Computed values

We ran r2SCAN on the (110) face of FeAlSi (I4mm) and found that its work function φ is 4.32 eV.
We ran r2SCAN on the (113) face of HfZnGe₂ (P4/nmm) and found that its work function φ is 4.41 eV.
We ran r2SCAN on the (101) face of FeB-type LaCu and found that its work function φ is 2.37 eV.
We ran r2SCAN on the (011̄2) face of VCrGeC (P3̄m1) and found that its work function φ is 4.19 eV.
When the (210) face of CaAuIn (Pnma) is calculated with r2SCAN+rVV10, the work function φ is 3.53 eV.
We ran r2SCAN on the (310) face of TaV₅C₃ (C2/m) and found that its work function φ is 3.62 eV.
We ran r2SCAN on the (21-30) surface of Zr5Sn3B (P63/mcm) and found that its work function φ is 4.33 eV.
When the (10-10) surface of Sc2GaTe (P63/mmc) is calculated with r2SCAN+rVV10, the work function φ is 3.30 eV.